DFT results

DFT-r2SCAN gives orthorhombic LaMgH5 (Cmcm) a total magnetic moment per atom of 0.00 μ_B/atom.
r²SCAN+rVV10 gives monoclinic K2Sc3Te6 (C2/m) an E_form of -1.37 eV per atom.
DFT-r2SCAN predicts that a neutral vacant oxygen site (Va(O)) in trigonal Rb3V5O14 (P31m) (O-rich regime) has a formation energy E_f of 2.66 eV.
BEEF-vdW, on RPBE's structures gives the (010) surface of Sc2Ni3Ga5 (Cmc21) a BEEF-vdW hydrogen adsorption energy E_ads of -0.23 eV, an adsorption energy ΔE_ads of CO calculated with the BEEF-vdW functional of -1.41 eV and a ΔΔE_ads(H − CO) from DFT with BEEF-vdW of 1.18 eV.